Simulation summary

RbOH (space group Cmc21, orthorhombic) was studied in DFT (r2SCAN), where its computed VBM–CBM gap equals 4.33 eV. K4TiSiP4 (space group I222) was studied in DFT (r2SCAN), where its computed VBM–CBM gap equals 1.03 eV. Ti4NiP (space group P4/mcc, tetragonal) was studied in DFT (r2SCAN), where its atomic volume equals 14.7 Å3/atom. CsAgCl3 (space group I4/mmm, tetragonal) was studied in r2SCANh, where its net magnetization equals 0.00 μB/atom.